{"compound": "Na₅Sn₂", "space_group": "R3̄m, No. 166", "system": "119Sn Mössbauer spectroscopy", "method": "r²SCAN", "chemical isomer shift of tin relative to SnO₂ or CaSnO₃ [mm/s]": 2.11, "Mössbauer quadrupole splitting of tin [mm/s]": -0.70, "principal component of the electric field gradient at the tin site [×10²¹ V/m²]": 8.46, "EFG asymmetry parameter η at the Sn site": 0.00}